First-principles data

crystal; symmetry; case; theory; remark; result
AlNi2As(010) surface; Pmc21; 11.4 Å thin film; optB88-vdW; -; density of states within about 0.2 eV of the Fermi level 0.508 states/eV per atom
ordered W0.4Mo0.6; C2/m; -; PBEsol; -; "lattice constant a 12.94 Å; lattice constant b 4.447 Å; lattice constant c 2.717 Å; density 14.06 g/cm³; mean distance to the nearest neighbour 2.717 Å; β of the conventional cell 98.03 °"
Co3Li4OF8; Cm; neutral V_Li (site 4 of 4), supercell of 48 atoms; PBEsol; doubtful: the moment doesn't fit the electron count, so bands are partly filled on this k-mesh; computed gap between filled and empty levels 0.000 eV
InAl4P5; R3m; -; PET-OMAD-S+D3(BJ) (machine-learned potential); -; lowest optical phonon at the zone centre (negative if imaginary) 46.71 cm⁻¹
WTi(100) surface; Cmmm; 4.7 Å thin film; LDA; -; density of states within about 0.2 eV of the Fermi level 1.075 states/eV per atom
HfTiCN; P4/mmm; Bi_Ti, 1 out of 8; MACE-MPA-0 (machine-learned potential); -; substitution energy 7.59 eV
InGa3N4; P3m1; O substituting for N (site 1 of 4), 25% O; PBE; -; computed gap between filled and empty levels 0.000 eV
CdAg2Li(110) surface; Fm-3m; 11.7 Å thin film; PBE+D3; doubtful: it includes the strain energy of another functional's geometry; surface energy 1.18 J/m²
LuYO3(11-20) surface; P63/mmc; 3.6 Å thin film; PBEsol; -; "mean distance to the nearest neighbour 2.094 Å; distance between the film's outermost nuclei 2.165 Å; shortest distance between two atoms 2.016 Å"
NbTaC(11-20) surface; P3m1; 4.7 Å thin film; optB88-vdW; doubtful: it includes the strain energy of another functional's geometry; surface energy 3.31 J/m²
InGaAl2N4; Pm; -; PET-OMAD-S (machine-learned potential); -; "transverse speed of sound in a polycrystal 4.202 km/s; elastic Debye temperature 611.1 K"
C (carbon); R-3m; 2D slab, N = 5 layers; LDA; doubtful: the k-mesh, or the interpolation on it, may be too coarse; cleavage energy 0.26 J/m²